DFT results

Ba2LaNbO6 (space group I4/m) (-1.6% uniaxial strain along [100]) was studied in hybrid DFT (HSE06), where its lowest Γ-point phonon frequency excluding acoustic modes (imaginary reported as negative) equals -56.56 cm^-1. Within DFT (r2SCAN), Cd3ZnSe3Te (space group P3m1) is found to have a calculated direct band gap of 1.006 eV.